| compound | case | method | remark | result |
|---|---|---|---|---|
| cleavage of the Ge–H bond in the SiGe cluster model Ge(SiH3)2(OH)–H by HF in aqueous solution | 3 additional explicit water molecules, 1 M etchant, associative mechanism | ωB97M-V/C-PCM//B3LYP-D4 | this method missed its lab check | relative Gibbs energy of the pre-reactive complex (25 °C, separated reactants as zero) 18.0 kJ/mol; free energy of activation from the separated reactants to the first transition state at 25 °C (Ge–F bond formation with 4 hydrogen transfers) 69.3 kJ/mol; G_rel of the intermediate (adduct, 25 °C, separated reactants as reference) 2.3 kJ/mol; free energy of the second transition state (Ge–H bond breaking with 4 hydrogen transfers) with respect to the isolated reactants at 25 °C 133.0 kJ/mol; G(product complex) − G(separated reactants) at 25 °C -5.5 kJ/mol |
| aqueous-phase scission of the silicon–nitrogen bond in Si(CH3)2(NH2)-NHSiH3 (a molecular model for SiCN) by the HF2⁻ ion | 3 additional explicit water molecules, 1 M etchant, associative mechanism | ωB97M-V/SMD//B3LYP-D4 | this method missed its lab check | relative Gibbs energy of the pre-reactive complex (25 °C, separated reactants as zero) 14.2 kJ/mol; free energy of the Si–F bond-forming transition state TS1 relative to the isolated reactants at 25 °C 52.8 kJ/mol; Gibbs free energy at 25 °C of adduct intermediate Int1 referenced to the infinitely separated reactants -13.7 kJ/mol; Gibbs free energy of the second intermediate (adduct) relative to the separated reactants at 25 °C 65.3 kJ/mol; G(product complex) − G(separated reactants) at 25 °C -19.4 kJ/mol |
| the aqueous cleavage of the W-O bond of WO2(OH)-OWO2OH (a cluster model of WO3) by F⁻ | 3 further explicit waters, etchant at 1 mol/L, a path on which the metal first binds the new group | ωB97M-V/C-PCM//B3LYP-D4 | this method missed its lab check; includes the metal's uptake of water; the metal may hold too few waters; forms with a further bridge, which can be much lower, were left out | relative Gibbs energy of the pre-reactive complex (25 °C, separated reactants as zero) -54.5 kJ/mol; free energy of TS1 (W–F formation with H transfer) relative to the isolated reactants at 25 °C -31.7 kJ/mol; G(first intermediate) − G(separated reactants) at 25 °C (intermediate with the bond intact and a new non-water group on the metal) -110.5 kJ/mol; Gibbs free energy change from the isolated reactants to the second transition state (hydrogen transfer) at 25 °C -68.6 kJ/mol; ΔG of the second intermediate vs. separated reactants (bond intact, new ligand other than H2O on the metal, 25 °C) -80.9 kJ/mol; relative Gibbs energy of TS3 (W-O scission, 25 °C, separated reactants = 0) -61.6 kJ/mol |
| aqueous-phase Si–N bond breaking by HF in silicon nitride modeled by the Si(NHSiH3)2(OH)-NHSiH3 cluster | 3 additional explicit water molecules, 1 M etchant, associative mechanism | r2SCAN-D4/SMD//B3LYP-D4 | this method missed its lab check | relative Gibbs energy of the pre-reactive complex (25 °C, separated reactants as zero) 23.8 kJ/mol; free energy of the Si–F bond-forming transition state TS1 relative to the isolated reactants at 25 °C 44.8 kJ/mol; Gibbs free energy at 25 °C of adduct intermediate Int1 referenced to the infinitely separated reactants -9.3 kJ/mol; Gibbs free energy of the second intermediate (adduct) relative to the separated reactants at 25 °C -5.1 kJ/mol; ΔG‡(TS2) with respect to the separated reactants for Si–N bond scission at 25 °C 1.6 kJ/mol; G(product complex) − G(separated reactants) at 25 °C -30.4 kJ/mol |
| aqueous Si-O scission with the HF/H3O⁺ pair as the etchant (Si(OH)3-OSiH3 cluster for SiO2) | associative mechanism, 3 additional explicit waters, preformed etchant complex at 1 mol/L | ωB97M-V/SMD//B3LYP-D4 | this method missed its lab check | relative Gibbs energy of the pre-reactive complex (25 °C, separated reactants as zero) 25.9 kJ/mol; free energy of TS1 (Si–F formation with H transfer) relative to the isolated reactants at 25 °C 62.5 kJ/mol; Gibbs free energy at 25 °C of adduct intermediate Int1 referenced to the infinitely separated reactants 44.3 kJ/mol; Gibbs free energy change from the isolated reactants to the second transition state (hydrogen transfer) at 25 °C 48.2 kJ/mol; Gibbs free energy of the second intermediate (adduct) relative to the separated reactants at 25 °C 37.5 kJ/mol; relative Gibbs energy of TS3 (Si-O scission, 25 °C, separated reactants = 0) 39.6 kJ/mol |
| aqueous cleavage of the Si-O bond of SiF3-OB(OH)3⁻ (a cluster model of borosilicate glass) by HF with H3O⁺ | associative mechanism, 3 additional explicit waters, preformed etchant complex at 1 mol/L | ωB97M-V/SMD//B3LYP-D4 | this method missed its lab check | relative Gibbs energy of the pre-reactive complex (25 °C, separated reactants as zero) -21.5 kJ/mol; free energy of TS1 (Si–F formation with H transfer) relative to the isolated reactants at 25 °C -1.2 kJ/mol; Gibbs free energy at 25 °C of adduct intermediate Int1 referenced to the infinitely separated reactants -43.5 kJ/mol; Gibbs free energy of the second intermediate (adduct) relative to the separated reactants at 25 °C -29.2 kJ/mol; free energy of the Si–O bond-forming transition state TS3 relative to the isolated reactants at 25 °C -17.8 kJ/mol; Gibbs free energy of the third intermediate (adduct) relative to the separated reactants at 25 °C -49.0 kJ/mol |
| F⁻-induced Ge–H bond scission in the SiGe model cluster GeH(SiH3)2–H in water | 3 more waters included explicitly, 1 mol dm⁻³ etchant, proceeds directly with no adduct | DLPNO-CCSD(T)/CBS//B3LYP-D4 plus ωB97M-V/SMD solvation | this method missed its lab check | relative Gibbs energy of the pre-reactive complex (25 °C, separated reactants as zero) 38.9 kJ/mol; transition-state Gibbs energy with respect to the separated reactants at 25 °C (Ge-O bond forming, Ge-H bond breaking, hydrogen transfer) 201.1 kJ/mol; G(product complex) − G(separated reactants) at 25 °C 68.9 kJ/mol |
| aqueous cleavage of the Sb-O bond of Sb(OH)2-OSb(OH)2 (a cluster model of the native oxide of a III-V compound of Sb) by F⁻ | 3 additional explicit water molecules, 1 M etchant, associative mechanism | ωB97M-V/C-PCM//B3LYP-D4 | this method missed its lab check | relative Gibbs energy of the pre-reactive complex (25 °C, separated reactants as zero) 23.5 kJ/mol; free energy of the Sb–F bond-forming transition state TS1 relative to the isolated reactants at 25 °C 18.6 kJ/mol; Gibbs free energy at 25 °C of adduct intermediate Int1 referenced to the infinitely separated reactants 5.0 kJ/mol; free energy at 25 °C of the second activated complex (2 hydrogen transfers) relative to the sum of the individual reactant free energies 41.0 kJ/mol; Gibbs free energy of the second intermediate (adduct) relative to the separated reactants at 25 °C 38.3 kJ/mol; G_rel of the 3rd TS (H transfer, T = 25 °C, zero at separated reactants) 43.7 kJ/mol |
| splitting of the silicon model compound SiH2(SiH3)-SiH3 at the Si-Si bond by NH3 in water | 3 more waters included explicitly, 1 mol dm⁻³ etchant, proceeds directly with no adduct | ωB97M-V/C-PCM//B3LYP-D4 | this method missed its lab check | relative Gibbs energy of the pre-reactive complex (25 °C, separated reactants as zero) 38.2 kJ/mol; Gibbs free energy of the first transition state (Si-N bond formation and Si-Si bond cleavage) relative to the separated reactants at 25 °C 146.5 kJ/mol; Gibbs energy with respect to the infinitely separated reactants of the intermediate with the bond cleaved and a new group attached to the centre at 25 °C 141.0 kJ/mol; free energy at 25 °C of the second activated complex (2 hydrogen transfers) relative to the sum of the individual reactant free energies 151.6 kJ/mol; G(product complex) − G(separated reactants) at 25 °C -19.6 kJ/mol |
| Si–O hydrolysis of SiF3-OPO(OH)2 (PSG cluster model) in pure water | 3 additional explicit water molecules, pure water, associative mechanism | ωB97M-V/SMD//B3LYP-D4 | this method missed its lab check | relative Gibbs energy of the pre-reactive complex (25 °C, separated reactants as zero) -10.2 kJ/mol; free energy of the Si–O bond-forming transition state TS1 relative to the isolated reactants at 25 °C -3.9 kJ/mol; Gibbs free energy at 25 °C of adduct intermediate Int1 referenced to the infinitely separated reactants -28.0 kJ/mol; Gibbs free energy change from the isolated reactants to the second transition state (hydrogen transfer) at 25 °C -18.3 kJ/mol; Gibbs free energy of the second intermediate (adduct) relative to the separated reactants at 25 °C -38.1 kJ/mol; relative Gibbs energy of TS3 (Si-O scission, 25 °C, separated reactants = 0) -22.1 kJ/mol |
| aqueous-phase scission of the silicon–oxygen bond in Si(OH)2F-OSi(OH)3 (a molecular model for SiO2) by the NH2O⁻ ion | 3 additional explicit water molecules, 1 M etchant, associative mechanism | r2SCAN-D4/SMD//B3LYP-D4 | this method missed its lab check | relative Gibbs energy of the pre-reactive complex (25 °C, separated reactants as zero) -53.7 kJ/mol; free energy of TS1 (Si–O formation with H transfer) relative to the isolated reactants at 25 °C -24.9 kJ/mol; G_rel of the intermediate (adduct, 25 °C, separated reactants as reference) -45.6 kJ/mol; ΔG‡(TS2) with respect to the separated reactants for Si–O bond scission at 25 °C 10.6 kJ/mol; G(product complex) − G(separated reactants) at 25 °C -31.8 kJ/mol |
| cleavage of the Si-N bond in SiH(OH)2-NHSiH3 (a Si3N4 model cluster) by aqueous F⁻ | 3 additional explicit water molecules, 1 M etchant, associative mechanism | ωB97M-V/C-PCM//B3LYP-D4 | this method missed its lab check | relative Gibbs energy of the pre-reactive complex (25 °C, separated reactants as zero) 15.0 kJ/mol; free energy of the Si–F bond-forming transition state TS1 relative to the isolated reactants at 25 °C 32.4 kJ/mol; Gibbs free energy at 25 °C of adduct intermediate Int1 referenced to the infinitely separated reactants 23.1 kJ/mol; Gibbs free energy change from the isolated reactants to the second transition state (hydrogen transfer) at 25 °C 58.5 kJ/mol; Gibbs free energy of the second intermediate (adduct) relative to the separated reactants at 25 °C 47.3 kJ/mol; G(product complex) − G(separated reactants) at 25 °C -2.8 kJ/mol |
| Ge–Ge bond cleavage by water in the Ge cluster model GeH2(GeH3)-GeH3 in the aqueous phase | 3 additional explicit water molecules, pure water, direct pathway without an adduct | DLPNO-CCSD(T)/CBS//B3LYP-D4 plus ωB97M-V/SMD solvation | this method missed its lab check | relative Gibbs energy of the pre-reactive complex (25 °C, separated reactants as zero) 23.5 kJ/mol; Gibbs energy with respect to the infinitely separated reactants of the intermediate with the bond cleaved and a new group attached to the centre at 25 °C 167.9 kJ/mol; G(product complex) − G(separated reactants) at 25 °C 45.5 kJ/mol |
| the aqueous cleavage of the Si-O bond of Si(C2H5)(OH)2-OSiH3 (a cluster model of a low-k film or a silane's monolayer) by OH⁻ | 3 further explicit waters, etchant at 1 mol/L, associative path | LC-ωPBE-D3(BJ)/SMD//B3LYP-D4 | this method missed its lab check | relative Gibbs energy of the pre-reactive complex (25 °C, separated reactants as zero) -11.9 kJ/mol; free energy of the Si–O bond-forming transition state TS1 relative to the isolated reactants at 25 °C 60.8 kJ/mol; G_rel of the intermediate (adduct, 25 °C, separated reactants as reference) 41.4 kJ/mol; ΔG‡(TS2) with respect to the separated reactants for Si–O bond scission at 25 °C 49.2 kJ/mol; G(product complex) − G(separated reactants) at 25 °C -0.7 kJ/mol |
| wet-chemical step in which aqueous OH⁻ breaks the Si-Br bond on post-halogen-etch silicon (modeled as the cluster SiH(SiH3)2-Br) | 3 more waters included explicitly, 1 mol dm⁻³ etchant, proceeds directly with no adduct | LC-ωPBE-D3(BJ)/SMD//B3LYP-D4 | this method missed its lab check | relative Gibbs energy of the pre-reactive complex (25 °C, separated reactants as zero) 31.1 kJ/mol; G(product complex) − G(separated reactants) at 25 °C -86.0 kJ/mol |
| aqueous cleavage of the Si-Si bond of SiH(OH)-SiH2 in the ring SiH(OH)(SiH2)3 (a cluster model of amorphous silicon) by HF | 3 additional explicit water molecules, 1 M etchant, associative mechanism | ωB97M-V/SMD//B3LYP-D4 | this method missed its lab check | relative Gibbs energy of the pre-reactive complex (25 °C, separated reactants as zero) 21.7 kJ/mol; free energy of TS1 (Si–F formation with H transfer) relative to the isolated reactants at 25 °C 54.6 kJ/mol; Gibbs free energy at 25 °C of adduct intermediate Int1 referenced to the infinitely separated reactants 38.1 kJ/mol; relative Gibbs energy of TS2 (Si-Si cleavage, 25 °C, separated reactants = 0) 48.9 kJ/mol; Gibbs energy of the 2nd intermediate with respect to the infinitely separated reactants at 25 °C (bond ruptured, new group attached to the centre) 15.5 kJ/mol; G(product complex) − G(separated reactants) at 25 °C -136.6 kJ/mol |